Calculated properties

According to PBE, a sheet of VCl3 (+1.2% biaxial strain in its plane) has a mean NN distance of 2.389 angstrom, a thickness excluding van der Waals radii of 2.712 angstrom, a shortest Cl–neighbor distance in the first coordination shell of 2.389 angstrom and a longest Cl–neighbour distance in the first coordination sphere of 2.389 angstrom. At the PBEsol level, SrZrO3 in Pm-3m (on the lattice of SrTiO3) shows a mean NN distance of 2.107 angstrom and a ⟨d_NN⟩ (Zr site, 6-fold coordination) of 1.946 angstrom. At the PBE level, trigonal Bi₂Te in #164 (+1.5% equibiaxial strain in (0001), other strain components zero) shows a mean NN distance of 3.154 angstrom, a shortest Bi–neighbor distance in the first coordination shell of 3.107 angstrom and a longest Bi–neighbour distance in the first coordination sphere of 3.530 angstrom. At the PBE level, tetragonal perovskite strontium hafnium oxide (-2.4% equibiaxial strain in (001), other strain components zero) shows a mean NN distance of 2.162 angstrom, a shortest O–neighbor distance in the first coordination shell of 2.051 angstrom and a longest O–neighbour distance in the first coordination sphere of 2.081 angstrom. At the PBE level, trigonal Mg₃SSeTe in #156 (+1% uniaxial deformation along [112̄0], cell otherwise fixed) shows a mean NN distance of 2.572 angstrom, a shortest Te–neighbor distance in the first coordination shell of 2.736 angstrom and a longest Te–neighbour distance in the first coordination sphere of 2.812 angstrom. At the PBEsol level, hexagonal NaMg₁₄Nb in #187 (+3% equibiaxial strain in (112̄0), other strain components zero) shows a mean NN distance of 3.103 angstrom, a shortest Nb–neighbor distance in the first coordination shell of 3.039 angstrom and a longest Nb–neighbour distance in the first coordination sphere of 3.244 angstrom. At the PBE level, tetragonal ordered Ge₀.₅Si₂.₅N₄ in #82 (+1.6% equibiaxial strain in (001), other strain components zero) shows a mean NN distance of 1.776 angstrom, a shortest N–neighbor distance in the first coordination shell of 1.758 angstrom and a longest N–neighbour distance in the first coordination sphere of 1.866 angstrom. According to PBEsol, B8 aluminum monophosphide (+1% equibiaxial strain in (0001), other strain components zero) has a mean NN distance of 2.531 angstrom, a shortest P–neighbor distance in the first coordination shell of 2.531 angstrom and a longest P–neighbour distance in the first coordination sphere of 2.531 angstrom. According to PBEsol, an isolated sheet of ordered Sn₀.₅Ge₀.₅O₂ has a mean NN distance of 1.963 angstrom, a thickness excluding van der Waals radii of 1.997 angstrom, a lattice parameter a of 3.031 angstrom, a b-axis lattice constant of 5.259 angstrom and a ⟨d_NN⟩ (O site, 3-fold coordination) of 2.014 angstrom. At the PBEsol level, Ga5P3As2 in R3m (on the lattice of In5P3As2) shows a mean NN distance of 2.554 angstrom and a ⟨d_NN⟩ (Ga site, 4-fold coordination) of 2.582 angstrom. According to PBEsol, Ga2AlAs3 in P3m1 (on the lattice of Ga2AlP3) has a mean NN distance of 2.358 angstrom and a ⟨d_NN⟩ (As site, 4-fold coordination) of 2.360 angstrom. At the PBEsol level, Li3As in P63/mmc (remark: doubtful) shows a mean NN distance of 2.545 angstrom. According to PBEsol, cubic Zr₆NiZn in #200 (+1.6% uniaxial deformation along [111], cell otherwise fixed) has a mean NN distance of 2.746 angstrom, a shortest Zn–neighbor distance in the first coordination shell of 3.014 angstrom and a longest Zn–neighbour distance in the first coordination sphere of 3.043 angstrom. At the rVV10 level, trigonal CdSb₄Te₇ in #164 (in the GeSb₄Te₇ lattice) shows a mean NN distance of 3.071 angstrom and a ⟨d_NN⟩ (Cd site, 6-fold coordination) of 3.061 angstrom. At the PBE level, rhombohedral ZnTiCO in #160 (+1.5% equibiaxial strain in (101̄0), other strain components zero) shows a mean NN distance of 1.934 angstrom, a shortest O–neighbor distance in the first coordination shell of 2.031 angstrom and a longest O–neighbour distance in the first coordination sphere of 2.041 angstrom. At the PBE+D3(BJ) level, 2H-vanadium(IV) sulfide in #194 (in the TaS₂ lattice) shows a mean NN distance of 2.393 angstrom and a ⟨d_NN⟩ (V site, 6-fold coordination) of 2.393 angstrom. According to PBEsol, a sheet of Sn3ZnO4 (+1.5% biaxial strain in its plane) has a mean NN distance of 2.096 angstrom, a thickness excluding van der Waals radii of 2.350 angstrom, a shortest Sn–neighbor distance in the first coordination shell of 2.205 angstrom and a longest Sn–neighbour distance in the first coordination sphere of 2.286 angstrom. According to PBE, a sheet of NbWS4 (-1.5% biaxial strain in its plane) has a mean NN distance of 2.423 angstrom, a thickness excluding van der Waals radii of 3.178 angstrom, a shortest Nb–neighbor distance in the first coordination shell of 2.450 angstrom and a longest Nb–neighbour distance in the first coordination sphere of 2.473 angstrom. According to PBE, Ga3PAs2 in P3m1 (+2.25% shear strain between [0001] and [1-100]) has a mean NN distance of 2.431 angstrom, a shortest Ga–neighbor distance in the first coordination shell of 2.387 angstrom and a longest Ga–neighbour distance in the first coordination sphere of 2.488 angstrom. According to PBE+D3(BJ), monoclinic nickel hexathiohypodiphosphate in #12 (+3% equibiaxial strain in (001), other strain components zero) has a mean NN distance of 2.137 angstrom, a shortest P–neighbor distance in the first coordination shell of 2.058 angstrom and a longest P–neighbour distance in the first coordination sphere of 2.169 angstrom. According to r2SCAN, rhombohedral AlInO₃ in #167 (in the ScInO₃ lattice) has a mean NN distance of 2.083 angstrom and a ⟨d_NN⟩ (Al site, 6-fold coordination) of 2.071 angstrom. At the PBE level, rhombohedral ordered Ta₀.₄Nb₀.₆C in #166 (+1% equibiaxial strain in (0001), other strain components zero) shows a mean NN distance of 2.247 angstrom, a shortest Nb–neighbor distance in the first coordination shell of 2.249 angstrom and a longest Nb–neighbour distance in the first coordination sphere of 2.271 angstrom. At the PBE level, orthorhombic iron(III) titanate in #36 (+3% uniaxial deformation along [100], cell otherwise fixed) shows a mean NN distance of 1.953 angstrom, a shortest Ti–neighbor distance in the first coordination shell of 1.900 angstrom and a longest Ti–neighbour distance in the first coordination sphere of 2.085 angstrom. At the PBEsol level, Zn6WTeN8 in Pm (+2.4% uniaxial strain along [001], other dimensions held) shows a mean NN distance of 1.968 angstrom, a shortest N–neighbor distance in the first coordination shell of 1.873 angstrom and a longest N–neighbour distance in the first coordination sphere of 2.083 angstrom. At the PBEsol level, tetragonal BaNi₂AsSb in #107 (+4.5% uniaxial deformation along [001], cell otherwise fixed) shows a mean NN distance of 2.612 angstrom, a shortest Ni–neighbor distance in the first coordination shell of 2.349 angstrom and a longest Ni–neighbour distance in the first coordination sphere of 2.509 angstrom. At the PBE level, tetragonal Ca₃In₂ in #127 (in the Ca₃Hg₂ lattice) shows a mean NN distance of 3.203 angstrom and a ⟨d_NN⟩ (In site, 9-fold coordination) of 3.288 angstrom. According to PBE, Al4P2AsSb in Cm (on the lattice of Ga4P2AsSb) has a mean NN distance of 2.439 angstrom and a ⟨d_NN⟩ (Al site, 4-fold coordination) of 2.492 angstrom. At the r2SCAN level, an isolated sheet of HfMoTe₄ (biaxial in-plane strain ε = +1.6%) (remark: doubtful: the cells may differ in a second way, such as a distortion that only some of them made, so their differences needn't come from the stated change) shows a mean NN distance of 2.797 angstrom, a thickness excluding van der Waals radii of 3.647 angstrom, a shortest Hf–neighbor distance in the first coordination shell of 2.865 angstrom and a longest Hf–neighbour distance in the first coordination sphere of 2.892 angstrom. At the PBEsol level, PdInSi in I4mm (on the lattice of AuInSi) shows a mean NN distance of 2.729 angstrom and a ⟨d_NN⟩ (Pd site, 4-fold coordination) of 2.537 angstrom. At the PBEsol level, cubic wolfram in #229 (+2% equibiaxial strain in (001), other strain components zero) shows a mean NN distance of 2.770 angstrom, a shortest W–neighbor distance in the first coordination shell of 2.770 angstrom and a longest W–neighbour distance in the first coordination sphere of 2.770 angstrom. At the PBE level, an isolated sheet of NbWReS₆ shows a mean NN distance of 2.413 angstrom, a thickness excluding van der Waals radii of 3.208 angstrom, a lattice parameter a of 3.207 angstrom, a b-axis lattice constant of 16.65 angstrom and a ⟨d_NN⟩ (Re site, 6-fold coordination) of 2.402 angstrom. At the PBEsol level, an isolated sheet of ordered InSe₀.₅S₀.₅ shows a mean NN distance of 2.550 angstrom, a thickness excluding van der Waals radii of 5.428 angstrom, a lattice parameter a of 3.921 angstrom, a b-axis lattice constant of 6.782 angstrom and a ⟨d_NN⟩ (In site, 4-fold coordination) of 2.628 angstrom.